- Bi on a-HfO2: r2SCAN meta-GGA (remark: a learned potential made the glass) vacuum WF of the gate electrode with the dielectric removed 4.112 eV, work of separation W_sep without relaxation 0.226 J/m2
- Al3Fe on a-ZrO2: r2SCAN meta-GGA (remark: a learned potential made the glass) vacuum WF of the gate electrode with the dielectric removed 4.119 eV, work of separation W_sep without relaxation 2.097 J/m2
- crystalline Zr3TiN4 on amorphous ZrO2 with 2 O/nm² between them: r2SCAN meta-GGA (remark: a learned potential made the glass) vacuum WF of the gate electrode with the dielectric removed 4.643 eV, work of separation W_sep without relaxation 4.451 J/m2
- crystalline CdTi on amorphous HfO2 with 2 O/nm² between them: r2SCAN meta-GGA (remark: a learned potential made the glass) vacuum WF of the gate electrode with the dielectric removed 4.125 eV, work of separation W_sep without relaxation 3.398 J/m2
- Cd3Co on a-HfO2: r2SCAN meta-GGA (remark: a learned potential made the glass) vacuum WF of the gate electrode with the dielectric removed 3.920 eV, work of separation W_sep without relaxation 0.634 J/m2
- largely disordered TaY on a-Al2O3, with 2 interfacial O atoms per nm²: r2SCAN meta-GGA (remark: a learned potential made the glass) vacuum WF of the gate electrode with the dielectric removed 3.026 eV, work of separation W_sep without relaxation 3.852 J/m2
- BeNb on a-HfO2: r2SCAN meta-GGA (remark: a learned potential made the glass) vacuum WF of the gate electrode with the dielectric removed 3.905 eV, work of separation W_sep without relaxation 3.162 J/m2
- crystalline MoTaN2 on a-HfSiO4, with 2 interfacial O atoms per nm²: r2SCAN meta-GGA (remark: a learned potential made the glass) vacuum WF of the gate electrode with the dielectric removed 4.466 eV, work of separation W_sep without relaxation 2.163 J/m2
- largely disordered Zr3Ir on amorphous ZrO2 with 4.5 O/nm² between them: r2SCAN meta-GGA (remark: a learned potential made the glass) vacuum WF of the gate electrode with the dielectric removed 3.628 eV
- largely disordered HfPt on a-HfO2, with 4.5 interfacial O atoms per nm²: r2SCAN meta-GGA (remark: a learned potential made the glass) vacuum WF of the gate electrode with the dielectric removed 4.178 eV
- crystalline Nb3HfN4 on a-Al2O3, with 2 interfacial O atoms per nm²: r2SCAN meta-GGA (remark: a learned potential made the glass) vacuum WF of the gate electrode with the dielectric removed 4.732 eV, work of separation W_sep without relaxation 3.110 J/m2
- crystalline V3MoC4 on a-ZrO2, with 2 interfacial O atoms per nm²: r2SCAN meta-GGA (remark: a learned potential made the glass) vacuum WF of the gate electrode with the dielectric removed 4.857 eV, work of separation W_sep without relaxation 3.196 J/m2